RuTi in Pm-3m, solute K atoms, Δμi ≤ 0 and vacancy E_f ≥ 0 as the only bounds on the rich limits, no limits from other compounds; PBEsol on r2SCAN geometries (remark: the same calculation in r2SCAN missed its lab check); activation energy for Ru-vacancy-mediated diffusion at equilibrium under Ru-rich conditions, referenced to the most stable site 8.45 eV; Q (V_Ru mechanism, equilibrium, Ti-rich, from the most stable site) 4.70 eV